Simulation summary

Within r2SCAN+rVV10, Tl2HgGeTe4 (I-42m, No. 121) is found to have a heat of formation of -0.2 eV per atom.

Cs3CoF6 (Fm-3m) was studied in r2SCAN meta-GGA, where its heat of formation equals -2.7 eV per atom.

Within r2SCAN meta-GGA, Sr2YSbO6 (Fm-3m) is found to have a heat of formation of -2.9 eV per atom.

Within r2SCAN meta-GGA, AgZn3 (P63/mmc, No. 194) is found to have a heat of formation of 0.0 eV per atom.

Y2SbO2 (I4/mmm, No. 139) was studied in DFT (PBEsol), where its heat of formation equals -2.8 eV per atom.

Mg2Zn3SeS4 (I-4m2) was studied in r2SCAN meta-GGA, where its heat of formation equals -1.2 eV per atom.

Within DFT (PBEsol), Rb2SiF6 (P-3m1) is found to have a heat of formation of -3.2 eV per atom. Experiment gives Rb2SiF6 (Fm-3m) a formation enthalpy of -3.268 eV/atom (single crystal, 298 K).